Calculated properties

crystal; space group; case; method; enthalpy of formation [eV per atom]; measured
SrMg₃GeN₄; I4₁/a; -; HSE06; -0.76; -
Ba₆Pd₂Ag; P-31m; -; r²SCAN; -0.35; -
Ca₄TiSn₃Si₄O₂₀; P-1; -; HSE06; -2.74; -
Fe₅Ni₇; C2/m; -; r²SCAN; -0.07; -
Li2CuIn; F-43m; -; r²SCAN; -0.24; -
Zr₂CoCuSn₂; P3m1; -; r²SCAN; -0.47; -
LaMg₄Tl₂; Pnnm; nonmagnetic calculation; r²SCAN; -0.26; -
V4W3Al; Pmmm; -; PBEsol; -0.11; -
Ac₃GeSe₂; Immm; -; r²SCAN; -1.85; -
Bi3Te; Pmm2; -; r2SCAN+rVV10; -0.03; -
LiGdTe2; R-3m; -; r²SCAN; -1.51; -
CaMg₂F₆; P-31m; -; r²SCAN; -3.95; -
sulvanite-type Cu₃NbSe₄; -; -; r²SCAN; -0.61; -
MgV₄S₈; F-43m; -; r²SCAN; -1.21; -
Cs₃KS₄; Immm; -; r2SCAN+rVV10; -1.09; -
CaCuSF; P4/nmm; -; r²SCAN; -2.29; -
Cu2SiSe3; Cc; -; optB88-vdW; -0.28; -
TiS₂; Pnma; -; r²SCAN; -1.17; TiS2 (P-3m1): formation enthalpy = -407.1 kJ/mol (298 K)
KHo₂CuSe₄; Cmcm; -; r²SCAN; -1.76; -
HfMoN₂; Pnma; -; r²SCAN; -1.28; -
Au2InGa2; P63/mmc; -; r²SCAN; -0.27; -
Ti₄SnSi₃; P2₁/m; -; r²SCAN; -0.58; -
AgZnGaTe₃; Cm; -; HSE06; -0.46; -
Pt₅Ag₇; Pm; -; vdW-DF3-opt2; -0.01; -